According to r²SCAN ΔSCF on r²SCAN+rVV10 geometries, a surface Ta atom (bonded to 10 Ta, and to Ga of the adsorbate; level with the adsorbate-free surface's top heavy atom; one of 2 alike) beside reacted GaMe3 (split into CH3Ga (on Ta) and 2 × CH3 (on Ta)) on clean (110) surface of tantalum (coverage 0.81 per nm²) (remark: its lab check passed, but had no case like this; other products may be lower) has a Ta 4f7/2 core-level binding energy (CLBE, Fermi-level reference, aligned to one measured peak) of 21.76 eV, a Ta 4f7/2 core-level shift with respect to the substrate line of 0.19 eV, a Ta 4f7/2 XPS shift due to initial-state effects, measured from the substrate's own peak of 0.27 eV and a final-state relaxation term in BE(Ta 4f7/2) − BE(substrate Ta 4f7/2) of -0.08 eV.
According to r²SCAN ΔSCF on r²SCAN+rVV10 geometries, a surface Ta atom (bonded to 5 N, and to Si of the adsorbate; 0.6 Å below the adsorbate-free surface's top heavy atom) beside intact adsorbed Si2Cl6 on bare cubic TaN(100), distorted (coverage 0.65 per nm²) (remark: its lab check passed, but had no case like this; the thin slab distorts; the surface is metastable, as it has a lower form; partly dissociated, with a bond stretched by over 18%; the slab is probably too thin, so it may be 0.4 eV off; its calibration, in a metal, may not carry over) has a Ta 4f7/2 core-level binding energy (CLBE, Fermi-level reference, aligned to one measured peak) of 23.80 eV.